{"compound": "HfO2/SiO2 on Si(110)", "system": "O atom (bonded to 1 Si at 1.60 Å and 1 Hf at 1.95 Å with an angle of 172°; 1.6 Å into the amorphous HfO2 from the SiO2/HfO2 interface nearest the channel's lower face) in a stack", "method": "HSE06", "remark": "one small model of the interface", "intrinsic-atomic-orbital (IAO) charge of O (ground state) [e]": -0.85}
{"compound": "SiO2 on Si(001) (model 2)", "system": "O atom (bonded to 2 Si at 1.64 Å with an angle of 158°; 3.9 Å from the defect's centre; 2.5 Å into the amorphous SiO2 from the interface) at a regular Si-Si bond with added H and OH (charge 0; 0.6 Å into the Si from the interface) in a stack", "method": "HSE06", "remark": "one small model of the interface", "intrinsic-atomic-orbital (IAO) charge of O (ground state) [e]": -0.92}
{"compound": "monoclinic HfO2(001) on amorphous SiO2", "system": "O atom (bonded to 1 H at 0.97 Å and 2 Hf at 2.06 to 2.17 Å; bonded to the added H; 0.5 Å into the monoclinic HfO2 from the interface) at an O vacancy with added 2 H (charge +4; 0.9 Å into the amorphous SiO2 from the interface) in a stack", "method": "HSE06", "remark": "one small model of the interface; includes a wider rearrangement of the stack; atoms move off their sites; the passivant doesn't stay bonded at the defect; the defect has rebonded away from its first site", "intrinsic-atomic-orbital (IAO) charge of O (ground state) [e]": -0.74}